Calculated properties

| compound | space group | system | theory | remark | result | lab value |
|---|---|---|---|---|---|---|
| monoclinic YScSi<sub>2</sub>O<sub>7</sub> | C2, No. 5 | - | DFT (r2SCAN) | - | calculated bandgap 5.3 eV | - |
| trigonal In<sub>6</sub>As<sub>5</sub>Sb | P3m1, No. 156 | - | DFT-PBEsol | doubtful | G<sub>H</sub> 17.18 GPa; E<sub>VRH</sub> 46.48 GPa; C11 76.22 GPa; C12 50.87 GPa; C13 30.30 GPa; C33 99.23 GPa | - |
| Ga4SbP3As2 | Cm | - | DFT-PBEsol | - | mean distance d<sub>avg</sub> of the 4 nearest atoms from the Sb site 2.706 Å | - |
| rhombohedral Zr<sub>2</sub>CN | R-3m, No. 166 | - | DFT-PBEsol | - | V/N 12 Å³ per atom | - |
| hexagonal Na3Sb | P63/mmc | at 8 GPa | DFT (r2SCAN) | - | (V − V<sub>0</sub>)/V<sub>0</sub> -20.61 % | - |
| tetragonal ordered Si<sub>0.5</sub>Ge<sub>0.5</sub> | I-4m2, No. 119 | - | GFN1-xTB (tight binding) | - | mean density of states in a window of roughly ±0.2 eV centred on E<sub>F</sub> 0.441 states/eV per atom; average electron speed at the Fermi level 10.25 10⁵ m/s | - |
| karelianite (V<sub>2</sub>O<sub>3</sub>) | - | [0001]–[1-100] shear strain: +1.5% | DFT (LDA) | - | maximum local spin moment 0.979 μ_B | unstrained V2O3 (R-3c): ordered moment 1.2 μB (for V) |
| tetragonal AlTaO<sub>4</sub> (aluminum tantalum oxide) | P-4m2, No. 115 | - | DFT (r2SCAN) | doubtful | hole conductivity effective mass (directional harmonic mean) 1.032 m_0 | - |
| trigonal Cd<sub>2</sub>ZnSeTe<sub>2</sub> | P3m1, No. 156 | - | DFT-PBEsol | - | compression modulus 47 GPa | - |
| SnPtS4 | C2/m | +3% biaxial strain in the (001) plane, other dimensions held | PBE+D3(BJ) | - | calculated bandgap 0.7 eV | - |
| orthorhombic MnCoNi<sub>2</sub> intermetallic | Pmmm, No. 47 | - | WC | - | mean density of states in a window of roughly ±0.4 eV centred on E<sub>F</sub> 1.284 states/eV per atom; maximum local spin moment 2.715 μ_B | - |
| MnNbSi2 | P21 | - | MACE-MPA-0 (machine-learned potential) | without LO-TO splitting | ω<sub>max</sub>(Γ) 400 1/cm | - |
| monoclinic GeSiN<sub>2</sub>O | Cm, No. 8 | -3% uniaxial strain parallel to [100] | PBE+D3 | - | CBM effective mass 0.46 m_0 | - |
| tetragonal SnSi<sub>2</sub>Ge<sub>3</sub> | I-4m2, No. 119 | (001) in-plane biaxial strain of -1.5% | DFT (LDA) | - | E<sub>strain</sub> 4.395 meV atom⁻¹; half-trace of the in-plane stress tensor (compression negative) -2.070 GPa | - |
| δ-WN | P-6m2 | at 4 GPa | DFT-PBEsol | - | wavenumber of the lowest-lying optical phonon at the Brillouin zone centre (negative if imaginary) 482.0 1/cm | - |
| orthorhombic Al<sub>2</sub>B<sub>3</sub>N<sub>5</sub> | Fmm2, No. 42 | - | r2SCAN+rVV10 | - | calculated smallest direct gap 3.786 eV | - |
| monoclinic ordered Ge<sub>0.5</sub>Sn<sub>2.5</sub>N<sub>4</sub> | Pm, No. 6 | - | optB88-vdW | - | V/N 16 Å³ per atom | - |
| orthorhombic SnO (tin oxide) | Cmc2<sub>1</sub>, No. 36 | - | rev-vdW-DF2 | - | hole conductivity effective mass (directional harmonic mean) 0.878 m_0 | - |
| hexagonal Co<sub>2</sub>AgTi intermetallic | P-6m2, No. 187 | - | EAM (force field) | - | G<sub>H</sub> 46.93 GPa; E<sub>VRH</sub> 126.1 GPa; C11 202.4 GPa; C12 118.5 GPa; C13 87.17 GPa; C33 219.2 GPa | - |
| PdHg2Zn | Pmm2 | +1.5% biaxial strain in the (001) plane | DFT-PBEsol | - | cell length a 3.132 Å; cell length b 4.560 Å; unit cell dimension c 4.909 Å; mass density 13.57 g/cm3; nearest-neighbor distance averaged over all atoms 2.779 Å; minimum first-shell distance around Hg 2.798 Å | - |
| tetragonal NaLaZr<sub>2</sub>O<sub>6</sub> (sodium lanthanum zirconium oxide) | P4/mmm, No. 123 | - | DFT-PBE | doubtful | CBM effective mass 0.63 m_0 | - |
| anatase TiO2 | I41/amd | +3% shear strain between [110] and [001] | DFT-PBEsol | - | calculated smallest direct gap 2.415 eV | unstrained TiO2 (anatase, I41/amd): smallest direct gap 3.5 eV |
| rhombohedral GaAlAsSb | R3m, No. 160 | - | SevenNet-l3i5 (machine-learned potential) | - | formation energy per atom -0.2 eV/atom | - |
| HfZr3Se8 | Cmmm | - | DFT-PBEsol | - | V/N 23 Å³ per atom | - |